Ni4TiGeO8 in F-43m, species: H2O / r²SCAN+U / energy given off on taking up H2O 0.72 eV per molecule / mass that the first step takes up as H2O 3.7 %